Calculated properties

compound  symmetry  functional  lattice thermal conductivity at 300 K by Slack's formula [W/(m K)]
ordered LuI1.5Cl1.5  #155  Slack's formula on r2SCAN+rVV10's elastic constants  0.1